Q: What does r2SCAN give for Re incorporated on the Mo sublattice complexed with a vacant S site (Re_Mo–Vac_S) in molybdenite (MoS2) (space group P6_3/mmc) (2H polytype, experimental lattice constants, charge state +1) (remark: such values missed their lab check, which had only other elements)?
A: The S 2p binding energy shift from the defect-free crystal in the initial-state approximation, for one atom 2.5 Å from the defect centre (lower value of 2 site types at this distance) is 0.59 eV, the initial-state ΔE_B(S 2p) w.r.t. perfect crystal (avg. of 2 atoms at r = 2.5 Å from defect center, higher-valued of 2 site types at this r) is 0.65 eV, the initial-state Mo 3d BE shift vs. the perfect crystal (avg. of 2 atoms, 2.5 Å from defect center) is 0.51 eV, the initial-state S 2p core-level binding energy shift relative to the pristine crystal, averaged over 2 atoms at 3.3 Å from the defect center (lower value of 2 inequivalent site types at that distance) is 0.41 eV, the initial-state ΔE_B(S 2p) w.r.t. perfect crystal (avg. of 2 atoms at r = 3.3 Å from defect center, higher-valued of 2 site types at this r) is 0.71 eV and the initial-state Mo 3d BE shift vs. the perfect crystal (avg. of 2 atoms, 3.4 Å from defect center) is 0.48 eV.